r2SCAN meta-GGA predicts that tetragonal In5AlAs6 (P-4m2, No. 115) (remark: doubtful: two programs disagree under PBEsol) has a κL,c(300 K) of 12.22 W/(m·K). r2SCAN meta-GGA gives orthorhombic NbGa (Cmcm, No. 63) (-1.5% biaxial strain in the (010) plane) an average band velocity magnitude at EF of 4.668 10⁵ m/s, a strain energy of 7.908 meV/atom and a ⟨σ∥⟩ (tension positive) of -5.149 GPa. BLYP gives orthorhombic Co2NbSi2 (Fmmm, No. 69) a cell volume per atom of 13.4 Å³ per atom. DFT-LDA predicts that anti-CdI2-type dititanium monoxide (P-3m1, No. 164) (+4.5% shear strain between [11-20] and [1-100]) has a D(E) averaged from about 0.2 eV below to about 0.2 eV above EF of 0.354 states/eV per atom, an average band velocity magnitude at EF of 3.571 10⁵ m/s, a strain energy of 10.02 meV/atom and a shear stress of 6.250 GPa. r2SCAN meta-GGA predicts that AgInGa4Te2S2Se4 (P2) has a cell volume per atom of 26.5 Å³ per atom. r2SCAN meta-GGA gives Au (Fm-3m) (+3% biaxial strain in the (111) plane) (remark: doubtful) a strain energy of 7.638 meV/atom. r2SCAN+D4 predicts that zinc-blende AlAs (F-43m) (+1% biaxial strain in the (111) plane) has a lowest zone-centre optic mode frequency (negative when imaginary) of 353.9 1/cm, a mean high-frequency relative permittivity of 8.238, an orientationally averaged refractive index in the long-wavelength limit of 2.870 and a ne − no of -0.021. Measurements on unstrained AlAs (F-43m) find a refractive index of 3.18 (near band-gap wavelength). Measurements on unstrained AlAs (zincblende, F-43m) find an electronic permittivity of 8.48. HSE06 hybrid DFT gives Cs2NaIrCl6 (Fm-3m) (+1.6% uniaxial strain along [110]) a theoretical minimum direct band gap of 3.063 eV.